Calculated properties

[hybrid DFT (HSE06)] pyrite-type O2Sn: calculated band gap = 2.7 eV; vs expt.: O2Sn (P42/mnm): band gap = 3.5 eV (approximate)
[DFT (r2SCAN)] WZn3 [No. 221], (100) face: work function = 4.5 eV
[band alignment in G0W0 (on r²SCAN's bands)] Ba3Sr4O7 [Immm], (107) surface: ionisation energy by G0W0 at the most stable face = 4.66 eV, electron affinity by G0W0 = 0.18 eV
[r²SCAN+rVV10] O24Sb15Sc [No. 6]: depth of the self-trapped hole's level = 1.64 eV, hole self-trapping energy = 0.65 eV
[DFT (r2SCAN)] monoclinic MnMoO6Sr2: calculated band gap = 0.6 eV
[DFT-PBEsol] SiY2 [No. 63]: shear modulus = 35 GPa, Young's modulus = 89 GPa
[DFT (r2SCAN)] La2ScSi2 [No. 127]: mean energy of a set of vacancies = 1.93 eV
[DFT (r2SCAN)] antifluorite Mg2Pb: density = 5.37 g/cm³, energy above competing phases = -51 meV/atom, cohesive energy = 2.25 eV/atom; vs expt.: density = 5.1 g/cm³ (antifluorite)
[DFT (r2SCAN)] Fe3Ga3Si2 [No. 2]: net magnetic moment = 0.0 μB/atom
[DFT (r2SCAN)] GePtSc2 [No. 11], H interstitial defect: binding energy of one added H atom = 0.02 eV, volume that one added H atom takes up = 4.1 Å³, change of the cell's net moment with one H atom added = 0.00 μB
[band alignment (HSE06, as a correction to r²SCAN+rVV10)] Cd3SeTe2 [No. 9], (010) face: margin for making hydrogen at pH 7 by HSE06 = -0.23 eV, margin for making oxygen at pH 7 by HSE06 = 0.55 eV, limiting margin for splitting neutral water by HSE06 at the most stable face = -0.23 eV
[hybrid DFT (HSE06)] Mg2O3V [No. 139]: net magnetic moment = 0.0 μB/atom
[the study of adsorption in HSE06 (starting from r²SCAN's structures)] Ag3AuCd [No. 8], (31-2) face (remark: on one of two sides that nearly tie): adsorption energy of H by HSE06 = 0.11 eV, adsorption energy of Cl by HSE06 = -0.69 eV, adsorption energy of H less that of Cl by HSE06 = 0.81 eV
[r²SCAN+U] Ca8Mo15O29(TeO3) [P1]: net magnetic moment = 0.0 μB/atom
[r²SCAN+rVV10] NbNiSi [No. 62]: formation energy = -0.8 eV/atom
[QSGW with the vertex] zircon-type CaCrO4: band gap by QSGW with the vertex = 5.19 eV, least direct gap by QSGW with the vertex = 5.19 eV
[r²SCAN+D4] BiS2 [C2/m]: density = 6.24 g/cm³, energy above competing phases = 12 meV/atom
[hybrid DFT (HSE06)] orthorhombic perovskite FeO3Tb (remark: 4f levels left out): calculated least direct gap = 3.63 eV
[RPBE] Ni4FeS4 [I-42m], (112) surface: adsorption energy of C by RPBE = 3.09 eV
[DFT (r2SCAN)] AgCaP [No. 194]: formation energy = -0.9 eV/atom
[DFT (r2SCAN)] TaW5 [Cmmm]: volume = 16 Å³/atom
[r²SCAN+rVV10] Ag8Hg16In7NbSe32 [No. 1], (101) face: surface energy = 0.3 J/m2
[the study of doping limits (r²SCAN+rVV10, against HSE06's band edges)] Ba2ZrS4 [I4/mmm]: n-type doping limit below the conduction-band bottom = -1.395 eV
[hybrid DFT (HSE06)] cubic spinel Ga2O4Zn, neutral O vacancy, O-rich conditions: formation energy = 5.2 eV
[HSE06, as a correction to r²SCAN+rVV10] perovskite LaLuO3, (100) face: ionisation energy by HSE06 = 6.48 eV, electron affinity by HSE06 = 0.09 eV
[the study of doping limits (r²SCAN, against HSE06's band edges)] Ag2GeHgS4 [No. 7]: n-type doping limit below the conduction-band bottom = 0.25 eV, p-type doping limit above the valence-band top = 0.36 eV, higher doping limit = 0.36 eV
[r²SCAN+rVV10] Ga11RuSe30 [No. 1], (-121) face (remark: may be polar): surface energy = 0.3 J/m2
[G₀W₀@r²SCAN (with r²SCAN's spin-orbit coupling added)] F2OTe [No. 4]: calculated least direct gap by G0W0 with spin-orbit coupling = 6.76 eV, calculated excess of the least direct gap over the band gap by G0W0 with spin-orbit coupling = 0.03 eV
[hybrid DFT (HSE06)] Ag8B7C32N32Ta [No. 146]: calculated band gap = 2.4 eV
[r²SCANh] PbZr7O8Se8 [R3], no spin: formation energy = -2.4 eV/atom
[the study of doping limits (r²SCAN, against HSE06's band edges)] BrO4Sc3 [No. 63]: n-type doping limit below the conduction-band bottom = -0.06 eV, p-type doping limit above the valence-band top = 0.77 eV, lower doping limit = -0.06 eV
[DFT (r2SCAN)] Si2Ti3 [No. 127], (100) face: work function = 3.9 eV